Computed values

compound, space group, system, functional, remark, result
"breaking of the Al-O bond in a cluster model of Al2O3, Al(OH)2(H2O)-OAl(OH)2(H2O), on reaction with H2SO4 in the aqueous phase", -, "3 additional explicit water molecules, 1 M preassociated etchant, incoming ligand binds to the metal first", ωB97M-V/C-PCM//B3LYP-D4, "this method missed its lab check; the change with temperature is unreliable; the metal has fewer neighbors than in many solids, so may react far more easily than its film; the metal may hold too few waters; ωB97M-V's barriers on metals are below measured ones; forms with a further bridge, which can be much lower, were left out", "log10 of the Eyring rate per bond in s⁻¹ (80 °C, 1 mol/L of preassociated etchant) 1.4; log10 of the Eyring rate per bond in s⁻¹ (160 °C, 1 mol/L of preassociated etchant) 3.2"
uncharged aqueous species [Si(C2H5O2)(OH)3], -, "tetrahedral, singlet, ligand bound by 1 alcohol O, protonated at alcohol O; ligand, in any protonation state: ethylene glycol", ωB97M-V/SMD//B3LYP-D4 with no outer waters, -, intrinsic atomic orbital charge on Si 1.95 e; intrinsic atomic orbital charge on the ethylene glycol ligand -0.42 e; mean intrinsic atomic orbital charge per hydroxide ligand -0.51 e; intrinsic atomic orbital charge on the most positive H 0.425 e
layer of O adatoms on the Al-terminated (110) surface of Al3Ti, -, periodic surface cell of 1.4 square nanometres, optB88-vdW//rev-vdW-DF2, not checked against measurements; the surface itself rearranges; lies above a mixture of thinner and denser layers in rev-vdW-DF2, "mean formation energy per adsorbate (8.6 per nm², against O2(g)) -4.43 eV; mean formation energy per adsorbate (10.7 per nm², against O2(g)) -4.50 eV"
amorphous indium gallium zinc oxide with an atomic ratio of In:Ga:Zn = 1:2:1, -, "Ga atom (bonded to 5 O; to 4 O without the defect; 2.85 Å from the defect) at an O vacancy holding one H (charge +1; as H on metal; the missing O was bonded to 1 In and 2 Ga; nearest metals Ga at 1.9 Å, In at 2.0 Å, Ga at 2.9 Å, In at 3.1 Å and Zn at 3.3 Å)", r2SCAN, "not checked against measurements; a learned potential made the glass; includes a lasting rearrangement of the glass; without the cell's charged background, about 0.2 eV higher per unit of positive charge; with the core hole its sign may differ", initial-state Ga 1s binding-energy shift (relative to its element's mean in the defect-free film) 0.53 eV; initial-state Ga 1s binding-energy shift (relative to the same atom without the defect) 0.21 eV
clean surface of InGaZnO4 in the amorphous phase, -, "C atom (in C4H10Ga; bonded to 2 H, C and Ga; C-C 1.53 Å, C-Ga 1.99 Å) of reacted GaEt3 (split into C4H10Ga (on O) and C2H5 (on Ga)), adsorbed at an areal density of 0.86/nm²", HSE06 ΔSCF on r²SCAN+rVV10 geometries, "its lab check passed, but had no case like this; one small patch, and a learned potential made the glass; other products may be lower", "core-level C 1s binding energy (from the vacuum level of the adsorbate-free surface, calibrated to one measured line) 289.37 eV"
diamond cubic Si, Fd-3m, interstitial Ag, DD-RSH-CAM, a lower state may be missing; this method missed its lab check, highest stable charge 1 e; lowest stable charge 0.00 e
C in place of one Si atom 4.4 Å below the Si-terminated C54-TiSi2(111) surface, -, "axes a < b < c, C relaxes off the site", rev-vdW-DF2, the clean surface is partly reconstructed, height of C above the clean surface's top atoms -5.94 Å; displacement of C from the lattice site 1.57 Å; distance from C to the nearest Si 1.95 Å; distance from C to the nearest Ti 2.39 Å; Bader charge of C -2.21 e; largest displacement of a host atom 0.33 Å
the aqueous cleavage of the Si-C bond of Si(OH)3-C(SiH3)3 (a cluster model of SiC or SiCO) by water, -, "3 further explicit waters, in pure water, direct path with no adduct", ωB97M-V/C-PCM//B3LYP-D4, this method missed its lab check, "Gibbs energy of the reactant complex relative to the separated reactants (25 °C) 5.6 kJ/mol; Gibbs energy of the transition state relative to the separated reactants (Si-O forms, Si-C breaks and 4 H transfers, 25 °C) 134.5 kJ/mol; Gibbs energy of the product complex relative to the separated reactants (25 °C) -54.4 kJ/mol"
wurtzite Al0.67Sc0.33N with Lu on 16.7% of the cation sites, -, "stress-free, one quasi-random Al24Sc16Lu8N48 cell", HSE06, -, static permittivity perpendicular to c (at fixed strain) 9.88; static permittivity along c (at fixed strain) 15.18
gaseous GeH3(SiMe3), -, name: (trimethylsilyl)germane, r²SCAN-D4//ωB97X-D3(BJ), this method's mean absolute error is over its lab check's limit, vertical ionization energy 9.19 eV
IrAl, "Pm-3m, cubic", "brittle cleavage parallel to the (110) crystallographic plane, cleaved between atomic layers 2.12 Å apart, each surface terminated by both Ir and Al", r2SCAN, -, traction (at a rigid opening of 1.4 Å) 14.8 GPa; traction (at a rigid opening of 1.9 Å) 7.44 GPa; traction (at a rigid opening of 2.6 Å) 2.27 GPa; traction (at a rigid opening of 3.6 Å) 0.55 GPa
amorphous In-Ga-Zn oxide (In:Ga:Zn = 5:1:3), -, "O atom (neighbours Zn at 1.97 Å (which has 4 O), Zn at 2.03 Å (4 O), In at 2.14 Å (5 O), In at 2.19 Å (5 O)), defect-free, quenched sample 3", HSE06 ΔSCF on r²SCAN geometries, not checked against measurements; a learned potential made the glass, core-level O 1s binding-energy shift (relative to its element's mean in the defect-free film) 0.09 eV
gaseous Mo(NtBu)Cl⁺, -, "triplet, cation of: (tert-butylimido)chloromolybdenum", ωB97X-D3(BJ), -, zero-point energy 3.495 eV
amorphous indium gallium zinc oxide with an atomic ratio of In:Ga:Zn = 2:1:1, -, "H atom (neighbours Zn at 1.73 Å (which has 4 O); nearest O at 2.36 and 2.38 Å) with the most spin in its sphere at interstitial H (charge 0; as H on metal; nearest metals Zn at 1.7 Å, In at 2.5 Å, Ga at 2.6 Å, In at 2.7 Å and In at 2.7 Å)", HSE06 on r²SCAN geometries, a learned potential made the glass; this form is never the stable one in HSE06, isotropic ¹H hyperfine coupling 920 MHz; principal ¹H hyperfine value (smallest in size) 919 MHz; principal ¹H hyperfine value (middle in size) 920 MHz; principal ¹H hyperfine value (largest in size) 922 MHz
amorphous Ga-Zn-O with Ga:Zn = 1:5, -, "O atom (bonded to 4 Zn; 4.00 Å from the defect) at an O vacancy holding two H (charge +2; as one H on metal and a hydroxyl; the missing O was bonded to 4 Zn; nearest metals Zn at 2.1 Å, Zn at 2.2 Å, Zn at 2.3 Å, Zn at 2.8 Å and Zn at 3.7 Å)", LAK on r²SCAN geometries, such values missed their lab check; a learned potential made the glass, quadrupole coupling C_Q of ¹⁷O 1.24 MHz
gaseous SnMe3⁺, -, "singlet, cation of: trimethyltin", ωB97X-D3(BJ), -, Sn-C distance (center to ligand) 2.096 Å; C-Sn-C angle 120 degrees
ruthenium interstitial in amorphous Ga2O3, -, "charge state +3, averaged over cells", DD-PBE0 on r²SCAN geometries, not checked against measurements; a learned potential made the glass; a saddle is unconfirmed; a lower path may be missing, barrier to migrate 10 Å from its lowest site 4.69 eV
the reaction cyclo[C(CH3)(SiCl3)CHCHCHCH]* → (MeCp)* + SiCl3* on Si-terminated PtSi(011) (axes b < a < c), -, -, RPBE//rev-vdW-DF2, not checked against measurements, reaction energy (each species adsorbed separately) -0.77 eV
bare (0001) face of ruthenium, -, "reaction AlMe2(OiPr) → AlMe(OiPr)* + Me* (AlMe2(OiPr) = isopropoxodimethylaluminium) at a full inhibitor layer of butanethiol (bound by BuSH → C4H9S* + ½ H2; 5.7 per nm²), less one molecule per cell,, 1.57 nm² periodic slab model", r²SCAN+rVV10, not checked against measurements; the top may be a constrained point on the way into the layer, transition-state energy (relative to the separated reactants) -0.36 eV
Si-terminated HfSi(210) (lattice constants b < c < a) with adsorbed SiF3N(CH3)2, -, -, detailed balance with unit sticking on r²SCAN+rVV10//rev-vdW-DF2, the same calculation in rev-vdW-DF2 missed its lab check on binding energies, log10 of the desorption rate constant in s⁻¹ (200 °C) 7.6; log10 of the desorption rate constant in s⁻¹ (300 °C) 9.3; log10 of the desorption rate constant in s⁻¹ (400 °C) 10.6
amorphous HfO2 surface with an OH density of 6.7 nm⁻², -, "reaction O-[C3H9Si]* + HfI4 → O-HfI3* + [C3H9Si]I at a full inhibitor layer of (dimethylamino)trimethylsilane (bound by SiMe3(NMe2) + H* → SiC3H9* + C2H7N; 2.5 per nm²), less one molecule per cell,, 10 Pa gas pressure, 1.19 nm² cell", transition-state theory on optB88-vdW//r²SCAN+rVV10, not checked against measurements; one patch of a glass that a learned potential made; with estimated vibrations, log10 of the rate constant of the reaction from the adsorbed state in s⁻¹ (250 °C) 0.4
transition state of the gas-phase protolysis Si(CH3)3(N(CH3)2) + HI → SiI(CH3)2(N(CH3)2) + CH4, -, reaction path with spin multiplicity 1, ωB97X-D3(BJ), -, magnitude of the imaginary frequency 678 cm-1; total Hirshfeld charge on the first reactant's atoms 0.37 e
reaction Rh(Cp)* + H* → Rh* + CpH* on Si-terminated MnP-type RhSi(011) (axes b < a < c), -, -, r²SCAN+rVV10//rev-vdW-DF2, this method puts whole depositions too far uphill, reaction energy (each species adsorbed separately) 0.95 eV
rupture of the Si–N linkage upon H2F3⁻ attack on Si(NHSiH3)2(OH)–NHSiH3 (a molecular model of silicon nitride) in aqueous media, -, "with 3 extra explicit water molecules and 1 M etchant, via an associative route", ωB97M-V/C-PCM//B3LYP-D4, "this method missed its lab check; in ωB97M-V/SMD it lies below a neighboring minimum, so is no barrier from that side", "Gibbs energy of the second transition state relative to the separated reactants (Si-N breaks, 25 °C) 14.5 kJ/mol"